First-principles data

a (10-15) grain boundary in Ru with O in hole 1
functional: LDA (CP2K, unrelaxed, basis: double-ζ polarised)
specific resistance: 0.6782 fΩ m²

a Σ3(111) grain boundary in Mo with C for its tight atom
functional: PET-MAD (a learned potential)
segregation energy per defect: -1.31 eV
boundary energy: 0.581 J/m²
excess volume: 0.415 Å

O2 on clean Ru(0001) under +2% strain
functional: BEEF-vdW (Quantum ESPRESSO)
O2 dissociation barrier: 0.00 eV
O2 dissociative adsorption energy: -5.26 eV
work function before O2 arrives: 5.03 eV

In in a void of the film (site 2, with 2 Ti and 7 Si as neighbours) at a contact of amorphous Ti0.50Si0.50 on Si, sample 25
functional: r²SCAN (VASP, relaxed, spin orbit: False)
segregation energy from the bulk: -0.902 eV
shift of the electron barrier: 0.171 eV
volume added by the dopant: 15.6 Å³

substitutional Sb on Si site 1 (3 Ge and 1 Si neighbors) in layer 1 of the a-Ti0.50(Si,Ge)0.50/Si0.5Ge0.5 interface (sample 15)
functional: r²SCAN
volume added by the dopant: 9.31 Å³
energy left once the dopant is taken out: 0.00058 eV
volume change left once the dopant is taken out, in size: 0.031 Å³

S for Si in the film (site 1, with 3 Ti and 3 Ge as neighbours) at a contact of amorphous Ti0.33(Si,Ge)0.67 on Si0.5Ge0.5, sample 4
functional: PET-MAD (a learned potential, unrelaxed)
segregation energy from the bulk: -1.38 eV

P hopping along Si⁰-Si²⁺-O at a Si(001)/SiO2 interface, model A (entry 50: Si-Si 2.35 Å, Si-O-Si 148°)
functional: r²SCAN (CP2K, on a learned potential's structure)
formation energy relative to the atom in crystalline Si: 2.41 eV
migration barrier: 1.63 eV

Σ5(100) twist GB of Cu with its tight lattice site vacant
functional: PET-MAD (a learned potential)
segregation energy per defect: -0.0753 eV
excess volume: 0.504 Å

S-doped Ru (11-24) GB (substitutional, loose + tight sites)
functional: PET-MAD (a learned potential)
segregation energy per defect: -1.62 eV
boundary energy: 0.0891 J/m²
excess volume: 0.848 Å

Σ13(510) grain boundary in Cu with S in hole 1 and its tight atom taken out, in a 2-fold cell
functional: r²SCAN (CP2K, on a learned potential's structure)
specific resistance: 0.3253 fΩ m²

zirconium (0001) surface with adsorbed O from an O2 exposure of 3 × 10⁻⁶ Torr·s at 350 K
functional: kinetic Monte Carlo on r²SCAN (our DFT code)
oxygen coverage: 0.095 ML

Si-doped Co Σ5(310) GB (interstitial site 1)
functional: PET-OMATPES (a learned potential)
segregation energy per defect: -0.655 eV
boundary energy: 0.909 J/m²
excess volume: 0.637 Å

P for Si in plane 4 (site 7, with 4 Si as neighbours) at a contact of amorphous Ti0.50Si0.50 on Si, wide sample 5
functional: a tunnelling model on HSE06 with spin–orbit coupling
log10 of the contact resistivity in Ω cm²: -9.36

B for Si in plane 1 (site 3, with 3 Co and 2 Si as neighbours) at a contact of amorphous Co0.50Si0.50 on Si, sample 4
functional: r²SCAN
volume added by the dopant: -8.47 Å³
energy left once the dopant is taken out: -0.022 eV
volume change left once the dopant is taken out, in size: 0.56 Å³

S hopping along Si⁰-Si²⁺-O at a Si(001)/SiO2 interface, model A (entry 12: Si-Si 2.33 Å, Si-O-Si 138°)
functional: PET-MAD (a learned potential)
energy change in the hop: 0.839 eV
migration barrier: 1.54 eV

O on Re/Ir/Re(0001) (ε = +8%)
functional: PET-MAD (a learned potential)
O adsorption energy at 1/4 ML: -5.50 eV
O adsorption energy from 1/4 to 1/2 ML: -5.10 eV
O adsorption energy from 1/2 to 1 ML: -3.30 eV
upright O vibration at 1/4 ML: 396 cm⁻¹

N diffusing via the O-Si⁴⁺-O path in amorphous SiO2 at a strain of -3.0% (model A, site 79, Si-O-Si bond angles of 137° and 138°)
functional: PET-MAD (a learned potential)
energy change in the hop: 0.230 eV
migration barrier: 2.22 eV

P for Si in the film (site 1, with 2 Ge and 2 Si as neighbours) at a contact of amorphous Ti0.50(Si,Ge)0.50 on Si0.5Ge0.5, sample 11
functional: r²SCAN
volume added by the dopant: -1.15 Å³
energy left once the dopant is taken out: 0.0017 eV
volume change left once the dopant is taken out, in size: 0.13 Å³

Si hopping along O-Si⁴⁺-O in amorphous SiO2, model A (around 79: Si-O-Si 137° and 138°) at +2.0% strain
functional: r²SCAN (VASP, on a learned potential's structure)
energy change in the hop: -0.153 eV
migration barrier: 2.05 eV

insertion of CHCl into the H3C–GeH3 bond
functional: CCSD(T) at the basis limit
insertion barrier: 39.86 kJ/mol
reaction energy: -352.36 kJ/mol
singlet-triplet gap of the attacker: 30.59 kJ/mol

wide sample 3 of the Se-doped a-Ti0.50(Si,Ge)0.50/Si0.5Ge0.5 junction (dopant in place of Ge at film site 10, 6 Ti + 1 Ge coordination)
functional: a tunnelling model on r²SCAN (VASP, relaxed)
log10 of the contact resistivity in Ω cm²: -8.97

Σ9(114) grain boundary in Mo with substitutional S at the loose site
functional: LDA (SIESTA, unrelaxed, minimal basis)
specific resistance: 0.7576 fΩ m²

Al for Ge in plane 5 (site 3, with 3 Ge and 1 Si as neighbours) at a contact of amorphous Ti0.50(Si,Ge)0.50 on Si0.5Ge0.5, sample 9
functional: a tunnelling model on r²SCAN (VASP, relaxed, k points: 4)
log10 of the contact resistivity in Ω cm²: -9.44

Σ13(510) CSL boundary in Ir whose atomic site of large local volume is vacant
functional: PET-MAD (a learned potential)
segregation energy per defect: -0.603 eV
boundary energy: 2.11 J/m²
excess volume: 0.697 Å

boron dopant replacing silicon at site 1 of atomic plane 3 (coordinated by 4 Si) at the interface between silicon and amorphous Ti0.50Si0.50, sample 28
functional: r²SCAN (our DFT code, unrelaxed)
segregation energy from the bulk: -0.749 eV
shift of the electron barrier: 0.503 eV

S for Ge in plane 1 (site 3, with 1 Ti and 3 Ge as neighbours) at a contact of amorphous Ti0.50Ge0.50 on Ge, sample 3
functional: r²SCAN (VASP, relaxed)
segregation energy from the bulk: -1.85 eV
shift of the electron barrier: -0.433 eV
volume added by the dopant: 0.187 Å³

Li migration along O-Si⁴⁺-O at the Si(001)/SiO2 interface under -1.5% strain (model B, around site 28, Si-O-Si angles 153° and 134°)
functional: PET-MAD (a learned potential)
formation energy relative to the atom in crystalline Si: -1.22 eV
energy change in the hop: -0.146 eV

Ga for Si in plane 4 (site 1, with 2 Ge and 2 Si as neighbours) at a contact of amorphous Ti0.50(Si,Ge)0.50 on Si0.5Ge0.5, sample 17
functional: r²SCAN
volume added by the dopant: -1.14 Å³
energy left once the dopant is taken out: 0.00070 eV
volume change left once the dopant is taken out, in size: 0.45 Å³

boron dopant replacing silicon at site 1 of atomic plane 3 (coordinated by 4 Si) at the interface between silicon and amorphous Hf0.50Si0.50, sample 2
functional: r²SCAN (VASP, relaxed, spin orbit: False)
segregation energy from the bulk: -0.915 eV
shift of the electron barrier: 0.0686 eV
volume added by the dopant: -8.92 Å³

O adsorbed on monolayer Pt on Au(111)
functional: HSE06 (our DFT code, free layers: 2, k points: 12, layers: 4, vacuum ang: 18)
O adsorption energy at 1/4 ML: -1.50 eV
change in work function at 1/4 ML: -0.04 eV

aluminum (111) surface with adsorbed O from an O2 exposure of 300 × 10⁻⁶ Torr·s at 600 K
functional: PET-MAD (a learned potential)
adsorption energy of the last O atoms: -5.81 eV
mean O adsorption energy: -5.82 eV

gallium dopant replacing silicon at site 1 of atomic plane 3 (coordinated by 4 Si) at the interface between silicon and amorphous Co0.50Si0.50, sample 4
functional: PET-MAD (a learned potential, unrelaxed)
segregation energy from the bulk: 0.229 eV